DFT results

| crystal | case | functional | remark | core-level Al 2p3/2 binding-energy shift (relative to the substrate's own line) [eV] | initial-state part of the Al 2p3/2 shift (relative to the substrate's own line) [eV] | final-state (screening) part of the Al 2p3/2 shift (relative to the substrate's own line) [eV] |
|---|---|---|---|---|---|---|
| a-Al2O3 (7.2 OH/nm²) | surface Al atom (bonded to 4 O, and to O of the adsorbate; 1.5 Å below the adsorbate-free surface's top heavy atom) beside reacted HCHO (turned into CH3O2 (with OH from the slab, on Al)), surface coverage 0.90 nm⁻² | r2SCAN ΔSCF on r2SCAN+rVV10 geometries | one small patch, and a learned potential made the glass; the surface is metastable, as it has a lower form; other products may be lower | 0.45 | 0.13 | 0.32 |